First-principles data

Compound, System, Theory, Remark, Result
aluminum nitride, "substitutional Ge on the N site, charge -1, atom: N with 4 Al at 1.85 to 1.90 Å, 3.2 Å from the defect", PBEsol ΔSCF on r²SCAN geometries, such values missed their lab check, binding-energy shift of the N 1s photoemission peak from its position in the defect-free material -0.70 eV
bond scission in Ta(NH3)Br4* to give TaBr4* and NH3* on the N-terminated ε-TaN(10-11) slab, -, harmonic transition-state theory on optB88-vdW//rev-vdW-DF2, the same calculation in rev-vdW-DF2 missed its lab check on barriers, "log10 k_fwd (s⁻¹) at 200 °C 0.4; log10 k_fwd (s⁻¹) at 300 °C 2.7; log10 k_fwd (s⁻¹) at 400 °C 4.3; lg(k_rev/s⁻¹) at 300 °C, site-normalised, unit coverages -6.2"
gas-phase dissociative ionization e⁻ + Y(MeCp)2 → Y(MeCp)⁺ + MeCp + 2 e⁻, -, B2GP-PLYP-D3(BJ)//ωB97X-D3(BJ), not checked against measurements, 0 K thermochemical threshold energy 9.60 eV
"amorphous multicomponent oxide with In, Ga and Zn cations in a mole ratio of 1:1:4", "Zn atom (bonded to 3 O; 3.77 Å from the defect) at interstitial H (charge +1; as a hydroxyl; nearest metals Zn at 2.3 Å, Zn at 2.5 Å, Zn at 2.5 Å, In at 2.6 Å and Ga at 2.7 Å)", r2SCAN, "not checked against measurements; a learned potential made the glass; without the cell's charged background, about 0.2 eV higher per unit of positive charge; with the core hole its sign may differ", initial-state ΔBE(Zn 1s) vs. the Zn mean in the defect-free film 1.11 eV; initial-state ΔBE(Zn 1s) vs. the same atom without the defect 0.00 eV